Computed values

reduced-density amorphous InGaZnO4 (ρ = 4.75 g cm⁻³), O atom (bonded to 1 In and 3 Zn; 3.86 Å from the defect) at interstitial H (charge -1; as a hydroxyl; nearest metals Zn at 2.4 Å, In at 2.5 Å, Zn at 2.5 Å, Zn at 2.9 Å and Ga at 3.1 Å) by LAK on r²SCAN geometries (remark: such values missed their lab check; a learned potential made the glass; metals trap two of the electrons, and in HSE06 such forms are almost never as stable as charge +1) → ¹⁷O QCC (C_Q) -3.38 MHz